a (011̄2)-oriented rhombohedral bismuth arsenide surface in R3m, #160 was studied in r2SCAN+D4, where its surface energy σ equals 0.5 J/m2.
ScGa3N4 in Cm was studied in r2SCAN meta-GGA, where its mass density equals 5.29 g/cc, its formation energy with respect to competing phases equals 133 meV atom⁻¹ and its E_coh equals 4.84 eV/atom.
Within r2SCAN meta-GGA, cubic yttrium iridium germanide Y₄Ir₇Ge₆ in Im3̄m, #229 is found to have a net spin moment of 0.0 μ_B/atom.
Within r2SCAN meta-GGA, orthorhombic SrCu₄Ag intermetallic in Cmmm, #65 is found to have a G of 33 GPa and an E-modulus of 88 GPa.
Within r2SCAN meta-GGA, Mn3Co4Si in R-3m is found to have a maximum on-site magnetic moment of 3.12 μ_B, a spontaneous magnetization of 1.69 T, an absolute value of the spin polarization at EF of 100 % and an energy of the lowest non-ferromagnetic order relative to the ferromagnetic state of 23 meV per magnetic atom.
a (011̄2)-oriented rhombohedral silver orthoborate surface in R3̄c, #167 was studied in r2SCAN+rVV10, where its surface energy σ equals 0.6 J/m2.
Within r2SCAN meta-GGA, orthorhombic ruthenium aluminum boride Ru₃Al₂B₂ in Cmmm, #65 is found to have a G of 116 GPa and an E-modulus of 303 GPa.
HfZrGe4 in Amm2 was studied in the Boltzmann equation for a metal (on r2SCAN's electron-phonon coupling, with PBEsol's spin-orbit correction), where its r2SCAN electron mean free path at 300 K, including any spin-orbit correction equals 9.4 nm, its phonon contribution to the electrical resistivity at 300 K equals 29.54 μΩ cm, its line resistivity at 8 nm linewidth and 300 K (square cross-section, r2SCAN with any spin-orbit coupling correction) equals 43.3 μΩ cm, its electron Drude lifetime τD at T = 300 K from r2SCAN, with spin–orbit correction if any equals 13.3 fs, its resistivity along the most resistive direction divided by that along the least resistive (r²SCAN, any spin-orbit correction included) equals 3.55 and its phonon-limited resistivity at 300 K along the most conductive direction (r2SCAN, with any spin-orbit correction) equals 22.16 μΩ cm.